rev-vdW-DF2 run on CH3C(C)CHC(CH3)CHO* → CH3C(C)CHC(CH3)CO* + H* on Ru(0001) (remark: this method missed its lab check) finished: activation barrier from the adsorbed reactant = 0.13 eV
PBE0-D3(BJ) run on gas-phase reaction MgCp(SiH3) → MgCp + SiH3 finished: Mg-Si distance to the leaving ligand in the reactant = 2.556 Å, total Wiberg-Mayer bond order to the leaving ligand = 0.72, relaxed force constant of the bond that breaks = 101 N/m, Bader charge on the leaving ligand in the reactant = -0.70 e, electronic dissociation energy to unrelaxed fragments = 263 kJ/mol
rev-vdW-DF2 run on MoBr3 adsorbed on Mo(110) precovered with 8.0 O per nm², 1.12 nm² cell (remark: this method missed its lab check on clean surfaces; the layer rearranges into a higher form than its reference, and a lower one may exist) finished: adsorption energy (negative if bound) = -4.65 eV
ωB97M-V/C-PCM//B3LYP-D4 run on transformation of H2O2 plus InCl2(PH2)(H2O) into H2O plus InCl2(OPH2)(H2O) under aqueous conditions, pure water as a continuum only, non-dissociated solutes at 1 mol/L (remark: checked against only a few measurements) finished: Gibbs energy of reaction at 25 °C = -276.4 kJ/mol
optB88-vdW//r2SCAN+rVV10 run on bare TiN(100), reaction [C2H5O]* + HfCl4 → Cl* + [C2H5O]HfCl3 at a full inhibitor layer of ethanol (bound by EtOH → C2H5O* + ½ H2; 6.7 per nm²), less one molecule per cell,, 1.78 nm² cell (remark: not checked against measurements) finished: reaction energy (from the separated reactants to the separated products) = 0.26 eV
ωB97M-V//PBE0-D3(BJ) run on the gas-phase reaction BCl3 + NH3 → BCl2(NH2) + HCl (remark: not checked against measurements) finished: reaction enthalpy at 298 K = -54.5 kJ/mol, Gibbs energy of reaction at 298 K and 1 bar = -54 kJ/mol, Gibbs energy of reaction at 500 K and 1 bar = -54 kJ/mol, Gibbs energy of reaction at 700 K and 1 bar = -55 kJ/mol
r2SCAN run on wurtzite GaN with 50% Sc on the cation sublattice, the Sc atoms occupying only every other basal plane, unstrained Ga24Sc24N48 supercell (remark: the same calculation in r2SCAN+rVV10 missed its lab check) finished: optical permittivity perpendicular to c = 6.12, optical permittivity along c = 5.90
HSE06 on r2SCAN geometries run on amorphous indium zinc oxide with an atomic In:Zn ratio of 2:1, O atom (bonded to 3 In and 1 Zn at 1.94 to 2.26 Å), quenched sample no. 1, free of defects (remark: such values missed their lab check; a learned potential made the glass) finished: quadrupole coupling C_Q of ¹⁷O = 2.78 MHz
r2SCAN-D4//ωB97X-D3(BJ) run on gaseous TiHCl2⁻, triplet, anion of: dichlorohydridotitanium (remark: the singlet is spin-contaminated, so the true gap is probably about twice this) finished: electronic energy of the singlet relative to the triplet = 0.24 eV
r2SCAN-D4//ωB97X-D3(BJ) run on gaseous TeHI, name: hydridoiodotellurium (remark: not checked against measurements) finished: vertical ionization energy = 8.32 eV, adiabatic ionization energy = 8.36 eV, adiabatic electron affinity = 2.09 eV
r2SCAN run on amorphous gallium zinc oxide with an atomic Ga:Zn ratio of 1:1, O atom (bonded to 2 Ga and 1 Zn; 3.21 Å from the defect) at interstitial H (charge +1; as a hydroxyl; nearest metals Ga at 2.4 Å, Ga at 2.4 Å, Ga at 2.9 Å, Ga at 3.1 Å and Ga at 3.7 Å) (remark: not checked against measurements; a learned potential made the glass; without the cell's charged background, about 0.2 eV higher per unit of positive charge; with the core hole its sign may differ) finished: initial-state O 1s binding-energy shift (relative to its element's mean in the defect-free film) = 0.59 eV, initial-state O 1s binding-energy shift (relative to the same atom without the defect) = 0.22 eV
LDA run on 3-layer stack of GaS in AbbA BccB CbbC stacking, sites labeled bottom to top, uppercase for anions and lowercase for cations (remark: not checked against measurements) finished: mean electrostatic potential at layer 2's atoms minus layer 1's (from the bottom) = -18.3 mV, mean electrostatic potential at layer 3's atoms minus layer 2's (from the bottom) = -5.3 mV
r2SCAN + T-matrix and Boltzmann transport run on β-Ga2O3 (C2/m), interstitial Cu, charge +1, no free-carrier scattering, 1e20 defects/cm³, 300 K, relaxation-time approximation (remark: this method missed its lab check on dopants that give free carriers; the defect's scattering is probably a little low) finished: phonon frequency (below which 50% of the heat is carried) = 2.1 THz, phonon mean free path (below which 50% of the heat is carried) = 77 nm
ωB97M-V//r2SCAN+rVV10 run on methylated amorphous SiO2 with 2.8 Si-CH3/nm² and 1.4 OH/nm² (model of SiOCH), reaction O-H* + Ru(EtCp)2 → O-Ru(EtCp)* + EtCpH (Ru(EtCp)2 = bis(ethylcyclopentadienyl)ruthenium) at a full inhibitor layer of bis(dimethylamino)dimethylsilane (bound by SiMe2(NMe2)2 + H* → SiC4H12N* + C2H7N; 0.7 per nm²), 1.45 nm² supercell (remark: not checked against measurements; an unconfirmed saddle; one patch of a glass that a learned potential made; the slab may have a lower form) finished: transition-state energy (relative to the separated reactants) = 1.93 eV, activation barrier (from the adsorbed state) = 2.81 eV, shift of the transition-state energy by the inhibitor (inhibited less uninhibited surface, each at its best site) = 0.49 eV
r2SCAN+rVV10 with HSE06 band edges run on hexagonal CdS, antimony atom occupying a cadmium lattice site, atoms exchanged with reservoirs of the pure elements (remark: not checked against measurements) finished: formation energy with Fermi level in mid gap = 1.92 eV, most stable charge with Fermi level in mid gap = 1 e
HSE06-D3//r2SCAN+rVV10 run on CO adsorbed on Ge(100)-(2×1), with one OH and one H on each dimer, and every OH on the same side of the row, coverage 0.78 per nm², intact (remark: not checked against measurements; at best metastable, as a reacted form is lower in r2SCAN+rVV10) finished: adsorption energy (negative if bound) = -0.23 eV